DFT results

monoclinic Pd5AgAl6 (#10) by DFT (r2SCAN) (remark: metallic, and in good metals electrons carry most of the heat) -> bulk over shear modulus 2.97, longitudinal sound speed 5.50 km/s, transverse sound speed 2.65 km/s, mean sound speed 2.98 km/s, Debye temperature 364 K, minimum lattice thermal conductivity 1.0 W/(m K)
tetragonal MgHf8 (#139) by DFT (r2SCAN) -> permittivity at 633 nm (ε1) -4.7, permittivity at 633 nm (ε2) 19
monoclinic Li2PuSe3 (#12) by DFT (r2SCAN) -> volume 23 Å³/atom
cubic Cs2LiCeCl6 (#225) by r2SCAN+U -> net moment 0.1 μB/atom
La4Sb2O (I4/mmm) by r2SCAN+rVV10 -> interband ε2 (3 eV) 7.7, interband ε2 (5 eV) 7.5
Cs3NbF7 (Cm) by DFT (r2SCAN) -> energy above hull 27 meV/atom, cohesive energy 4.50 eV/atom, density 4.21 g/cm³
orthorhombic EuNiAs2 (#63) by DFT (r2SCAN) -> field gradient Vzz (Eu) 3.27 ×10²¹ V/m², field gradient's asymmetry (Eu) 0.38, quadrupole coupling size (Eu) 71.3 MHz, highest NQR line (Eu) 20.8 MHz, field gradient Vzz (Ni) 2.01 ×10²¹ V/m², field gradient's asymmetry (Ni) 0.43
tetragonal MgAu3Al2 (#123) by DFT (r2SCAN) -> interband ε2 (3 eV) 6.1, interband ε2 (5 eV) 2.8
K2NaHTe (P4/mmm) by r2SCAN+rVV10 -> mean Bader charge (K) 0.75 e, mean Bader charge (Na) 0.84 e, mean Bader charge (H) -0.78 e, mean Bader charge (Te) -1.56 e
monoclinic Ti2CoRhAs2 (#6) by DFT (r2SCAN) -> mean Bader charge (Ti) 1.46 e, mean Bader charge (Co) -0.61 e, mean Bader charge (Rh) -0.96 e, mean Bader charge (As) -0.68 e
rhombohedral NaPb2InI6 (#146) by r2SCAN+rVV10 -> field gradient Vzz (Na) 0.055 ×10²¹ V/m², field gradient's asymmetry (Na) 0.00, quadrupole coupling size (Na) 0.138 MHz, highest NQR line (Na) 0.069 MHz, field gradient Vzz (In) 1.07 ×10²¹ V/m², field gradient's asymmetry (In) 0.00
CsNiRhBr6 (P312) by hybrid DFT (HSE06) -> theoretical least direct gap 3.13 eV
hexagonal CeNi5Sn (#194), 119Sn Mössbauer resonance by DFT (r2SCAN) -> isomer shift against CaSnO3 or SnO2 (Sn) 1.58 mm/s, quadrupole splitting (Sn) 0.88 mm/s, field gradient Vzz (Sn) -10.6 ×10²¹ V/m², field gradient's asymmetry (Sn) 0.00
triclinic NaPuGe2Br8 (#2) by r2SCAN+U -> quadrupole coupling size (Ge) 44.3 MHz, highest NQR line (Ge) 7.32 MHz
triclinic C20H20F6O4PS8 (#2) by r2SCAN+rVV10 -> plasma frequency 0.79 eV, rms Fermi velocity 2.07 ×10⁵ m/s, resistivity times mean free path 168 ×10⁻¹⁶ Ω m², lowest plasma frequency 0.01 eV, highest plasma frequency 1.26 eV, resistivity times mean free path along best axis 65.0 ×10⁻¹⁶ Ω m²
Mn2VSe4 (C2/m) by DFT (r2SCAN) -> states at the Fermi level per eV per atom of its element (Mn 3d) 0.20, states at the Fermi level per eV per atom of its element (V 3d) 0.88, states at the Fermi level per eV per atom of its element (Se 4p) 0.35
triclinic AgPu2F8 (#2) by r2SCAN+U -> sizes of spin moments (with spin-orbit coupling, Pu) 3.84 μB, net spin moment (with spin-orbit coupling) 8.71 μB per formula unit
monoclinic C15H22O2 (#4) by hybrid DFT (HSE06) -> theoretical least direct gap 4.30 eV, theoretical band gap with spin-orbit coupling 4.25 eV
tetragonal NaAg2PS4 (#121) by r2SCAN shifted to the HSE06 gap -> onset of direct absorption at 1 per μm 3.27 eV, theoretical onset above band gap 0.54 eV, onset of direct absorption at 10 per μm 3.75 eV, direct absorption at 589 nm 0.00 per μm, efficiency of an ideal solar cell 0.5 μm thick by direct absorption 2.0 %
orthorhombic CaCuO2 (#65) by DFT (r2SCAN) -> net moment 0.0 μB/atom
orthorhombic Ca2Ni2Si (#43) by DFT (r2SCAN) -> mean Bader charge (Ca) 1.30 e, mean Bader charge (Ni) -0.97 e, mean Bader charge (Si) -0.66 e
laurionite-type barium hydroxide iodide by r2SCAN shifted to the HSE06 gap + SOC -> refractive index at 589 nm (along a) 1.91, refractive index at 589 nm (along b) 1.94, refractive index at 589 nm (along c) 1.90
tetragonal Mn2Th3N6 (#139) by DFT (r2SCAN) -> theoretical band gap with spin-orbit coupling 0.00 eV
Sc5Ag4Au (P4/mmm) by DFT (r2SCAN) -> states at Fermi level with spin-orbit coupling 0.69 per eV per atom